compound; symmetry; case; functional; remark; result
calcite LuBO₃; -; -; DFT-PBEsol; -; ΔH_f -3.14 eV per atom
trigonal mercury cadmium sulfide (HgCd₂S₃); P3m1; -; DFT (LDA); doubtful: the gap is so narrow that the bands may be inverted; m_h* (harmonic average over directions) 0.109 m_0
tetragonal TaNbMo intermetallic; I4mm; at the lattice parameters of TaWMo; revPBE; -; "density of electronic states g(E) within roughly 0.2 eV on either side of the Fermi level 0.820 states/eV per atom; mean magnitude of the group velocity on the Fermi surface 5.730 10⁵ m/s"
tetragonal HgZn₂SSe₂; I4̄m2; -; PET-OMat-S (machine-learned potential); -; "elastic constant C44 34.19 GPa; Poisson's ratio ν_H in the Hill approximation 0.308; longitudinal wave velocity of the polycrystalline aggregate 3.823 km/s; transverse sound velocity v_t of the polycrystalline aggregate 2.015 km/s; Debye temperature from elastic constants 230.7 K"